DFT results

pyrochlore Lu2Ge2O7 [Fd-3m] / HSE06 / calculated least direct gap: 5.39 eV